Simulation summary

Within PET-OMat-S (machine-learned potential), the tetragonal WGeSi (100) surface (I4mm) (d<sub>slab</sub> = 4.9 Å) is found to have a γ<sub>surf</sub> of 1.99 J m-2.
the cubic Li-Cd compound LiCd (111) surface (Fd-3m) (d<sub>slab</sub> = 11.2 Å) was studied in DFT-LDA, where its γ<sub>surf</sub> equals 0.74 J m-2.
Within vdW-DF-C09, the tetragonal lanthanum cobalt silicide LaCoSi (100) surface (P4/nmm) (d<sub>slab</sub> = 10.1 Å) (remark: doubtful: it includes the strain energy of another functional's geometry) is found to have a γ<sub>surf</sub> of 1.55 J m-2.
the rhombohedral Ru-Rh compound RuRh (11-20) surface (R-3m) (d<sub>slab</sub> = 5.4 Å) was studied in MACE-MPA-0 (machine-learned potential), where its γ<sub>surf</sub> equals 2.62 J m-2.
Within DFT (PBE), the (100) surface of orthorhombic CoB (cobalt monoboride) (Pnma) (d<sub>slab</sub> = 12.9 Å) is found to have a γ<sub>surf</sub> of 3.03 J m-2.
Within r²SCAN+D4, the (100) surface of Cd2HgTe3 (I-4m2) (7.1 Å film) (remark: doubtful: it includes the strain energy of another functional's geometry) is found to have a γ<sub>surf</sub> of 0.32 J m-2.
the cubic Ag-Sn compound AgSn<sub>2</sub> (111) surface (Fm-3m) (d<sub>slab</sub> = 3.9 Å) was studied in DFT (PBE), where its γ<sub>surf</sub> equals 0.35 J m-2.
the orthorhombic hafnium titanium silicide HfTiSi<sub>2</sub> (100) surface (Pmn2<sub>1</sub>) (d<sub>slab</sub> = 5.5 Å) was studied in DFT (PBEsol), where its γ<sub>surf</sub> equals 2.13 J m-2.
Within DFT-LDA, the B3 aluminum phosphide (110) surface (d<sub>slab</sub> = 9.7 Å) is found to have a γ<sub>surf</sub> of 1.09 J m-2.
the trigonal Sn<sub>2</sub>GePb (11-20) surface (P3m1) (d<sub>slab</sub> = 4.5 Å) was studied in DFT-LDA (remark: doubtful: it includes the strain energy of another functional's geometry), where its γ<sub>surf</sub> equals 0.57 J m-2.
Within DFT (PBEsol), the (100) surface of RhAuPb4 (I422) (14.2 Å film) (remark: doubtful: it includes the strain energy of another functional's geometry) is found to have a γ<sub>surf</sub> of 0.54 J m-2.
The (110) surface of TiMoN (Imma) (7.4 Å film) was studied in SevenNet-l3i5 (machine-learned potential), where its γ<sub>surf</sub> equals 2.20 J m-2.
Within DFT-LDA, the trigonal indium gallium antimonide InGaSb<sub>2</sub> (11-20) surface (P3m1) (d<sub>slab</sub> = 6.8 Å) (remark: doubtful: it includes the strain energy of another functional's geometry) is found to have a γ<sub>surf</sub> of 0.52 J m-2.
The (100) surface of TiVO4 (Cmmm) (9.7 Å film) was studied in DFT (PBEsol), where its γ<sub>surf</sub> equals 0.74 J m-2.
The (110) surface of cubic BAs (F-43m) (15.3 Å film) was studied in DFT (PBE), where its γ<sub>surf</sub> equals 1.47 J m-2.
Within DFT (PBE), the (001) surface of CoNiAs2 (Pnnm) (12.7 Å film) is found to have a γ<sub>surf</sub> of 1.03 J m-2.
Within DFT (r2SCAN), the trigonal indium aluminum phosphide InAlP<sub>2</sub> (11-20) surface (P3m1) (d<sub>slab</sub> = 18.0 Å) is found to have a γ<sub>surf</sub> of 0.72 J m-2.
As measured, Ti (P63/mmc) has a mean surface energy of 1.7 J/m². Within MEAM (force field), the (0001) surface of alpha-Ti (P63/mmc) (9.3 Å film) is found to have a γ<sub>surf</sub> of 2.03 J m-2.
The (010) surface of GeSi3C3Sn (Cm) (6.9 Å film) was studied in DFT (PBEsol), where its γ<sub>surf</sub> equals 1.76 J m-2.
Within SCAN, the trigonal scandium aluminum nitride ScAlN<sub>2</sub> (11-20) surface (P3m1) (d<sub>slab</sub> = 10.0 Å) (remark: doubtful: it includes the strain energy of another functional's geometry) is found to have a γ<sub>surf</sub> of 1.53 J m-2.
The (10-10) surface of ZnO (zinc oxide) (d<sub>slab</sub> = 5.6 Å) was studied in PET-OMAD-S+D3(BJ) (machine-learned potential), where its γ<sub>surf</sub> equals 1.24 J m-2.
the tetragonal Co-Ni-Al compound CoNi<sub>4</sub>Al<sub>5</sub> (110) surface (P4/mmm) (d<sub>slab</sub> = 8.0 Å) was studied in DFT (PBEsol), where its γ<sub>surf</sub> equals 1.92 J m-2.
Within MACE-MPA-0 (machine-learned potential), the orthorhombic iron nickel boride Fe<sub>3</sub>NiB<sub>2</sub> (110) surface (Fmm2) (d<sub>slab</sub> = 3.5 Å) is found to have a γ<sub>surf</sub> of 2.50 J m-2.
the L12 Pd<sub>3</sub>Fe (111) surface (d<sub>slab</sub> = 9.0 Å) was studied in LDA (VWN) (remark: doubtful: it includes the strain energy of another functional's geometry), where its γ<sub>surf</sub> equals 1.92 J m-2.
Within r²SCAN+rVV10, the (100) surface of CaPd2P2 (I4/mmm) (8.2 Å film) (remark: doubtful: it includes the strain energy of another functional's geometry) is found to have a γ<sub>surf</sub> of 1.25 J m-2.
Within DFT (r2SCAN), the monoclinic lanthanum lutetium oxide La<sub>3</sub>LuO<sub>6</sub> (010) surface (Cm) (d<sub>slab</sub> = 5.8 Å) (remark: doubtful: the cell's symmetry or starting geometry may have kept it from a lower structure) is found to have a γ<sub>surf</sub> of 1.16 J m-2.
Within PBE+D4, the rock-salt lutetium monoselenide (110) surface (d<sub>slab</sub> = 4.0 Å) (remark: doubtful: it includes the strain energy of another functional's geometry) is found to have a γ<sub>surf</sub> of 1.07 J m-2.
Within DFT-LDA, the (110) surface of cubic VN (vanadium nitride) (F-43m) (d<sub>slab</sub> = 7.7 Å) is found to have a γ<sub>surf</sub> of 1.99 J m-2.
Measurements on SiO2 (phase not stated) find a mean surface energy of 0.287 J/m² (surface free energy in vacuo). The (100) surface of stishovite (silica) (P4<sub>2</sub>/mnm) (d<sub>slab</sub> = 10.5 Å) was studied in DFT (PBE) (remark: doubtful: it includes the strain energy of another functional's geometry), where its γ<sub>surf</sub> equals 1.09 J m-2.
the orthorhombic hafnium zirconium silicide HfZrSi<sub>4</sub> (100) surface (Pmma) (d<sub>slab</sub> = 3.7 Å) was studied in vdW-DF-C09 (remark: doubtful: it includes the strain energy of another functional's geometry), where its γ<sub>surf</sub> equals 1.99 J m-2.
the trigonal manganese nickel telluride MnNiTe<sub>2</sub> (10-10) surface (P-3m1) (d<sub>slab</sub> = 10.5 Å) was studied in DFT (PBE), where its γ<sub>surf</sub> equals 0.38 J m-2.
the orthorhombic hafnium tantalum chromium nitride HfTaCrN<sub>3</sub> (010) surface (Imm2) (d<sub>slab</sub> = 8.7 Å) was studied in DFT (PBEsol), where its γ<sub>surf</sub> equals 1.23 J m-2.